compound & space group & system & functional & remark & result \\
\hline
Mo$_{5}$Ag$_{2}$ & I4/mmm & neutral silver-site vacancy, supercell of 35 atoms & HSE06 & - & density of states within about 0.4 eV of the Fermi energy 0.546 states/eV per atom \\
Mg$_{2}$HfPd$_{9}$ & P4/mmm & neutral palladium-on-magnesium antisite defect, supercell of 48 atoms & PBEsol & - & density of states within about 0.4 eV of the Fermi energy 0.796 states/eV per atom \\
Sb6Se6Te2S & Cm & - & rev-vdW-DF2 & - & cell volume per atom 28 Å³/atom \\
Zr$_{2}$Ti$_{4}$NbN$_{7}$ & R$\bar{3}$m & - & PET-OMAD-S (machine-learned potential) & - & bulk modulus K 258 GPa \\
Ti2Pt2GeSi & R3m & neutral Pt-on-Si antisite (site 1 of 2), 48-atom cell, from the pure elements & r2SCAN+D3(BJ)-ATM & doubtful: it includes the strain energy of another functional's geometry & energy of formation 2.6 eV \\
HfZrMoIr & F$\bar{4}$3m & (110) facet, film thickness 6.9 Å & PBEsol+DMFT & - & calculated band gap E$_{g}$ 0.0 eV \\
inverse trirutile Cr$_{2}$WO$_{6}$ & P4$_{2}$/mnm & (100) facet, film thickness 6.8 Å & PBEsol & not the ground state & net magnetization 0.7 μB/atom \\
hafnium oxide & Pmn2$_{1}$ & (100) facet, film thickness 8.5 Å & MS1 & - & ionisation energy 5.3 eV \\
TaW$_{2}$Mo$_{5}$ & I4/mmm & zirconium substitutional on tungsten, sublattice concentration 1/8 & HSE06 & - & substitution energy 0.1 eV \\
Ir$_{3}$Si$_{2}$ & P$\bar{3}$m1 & (11$\bar{2}$0) facet, film thickness 4.0 Å & HSE12 & - & workfunction 5.2 eV \\
rhombohedral lanthanum aluminate & - & palladium substitutional on aluminum, sublattice concentration 1/8 & BLYP+U & - & total spin magnetic moment of the cell 1 μB; largest local magnetic moment (spin contribution) 0.580 μB \\
PbGeO$_{4}$ & Pnc2 & - & MACE-MPA-0 (machine-learned potential) & - & formation energy from the elements -1.3 eV atom⁻¹ \\
BaPdIn & C2/m & (010) facet, film thickness 4.7 Å & r2SCAN+SOC & - & workfunction 3.0 eV \\
rhombohedral indium oxide & - & rhenium substitutional on indium, sublattice concentration 1/16 & r²SCAN & - & unit-cell parameter a 5.517 Å; c-axis lattice parameter 14.54 Å; mean dopant-site bond length (CN = 6) 2.054 Å; ΔV$_{atom}$/V$_{atom}$ 0.204 % \\
Sc2SbTe & R-3m & (11-20) surface, 4.1 Å film & HISS & - & workfunction 3.5 eV \\
La2YNi2B2N3 & I4/mmm & - & HISS & - & calculated band gap E$_{g}$ 0.0 eV \\